Computed values

(102) tetragonal Ag1 Mn1 S2 surface in I-42d, no. 122; DFT (r2SCAN); surface energy: 0.48 J/m²
Ba3BiN in Pm-3m, (110) surface; DFT (r2SCAN); surface energy: 0.45 J/m²
Ba38LaMoBi16O16 in I4/mmm, (101) surface; r2SCAN+rVV10; surface energy: 0.60 J/m²
(010) orthorhombic Cs2 Ge4 Ni1 Pt3 surface in C222, no. 21, NSP calculation; DFT-PBEsol; surface energy: 0.31 J/m²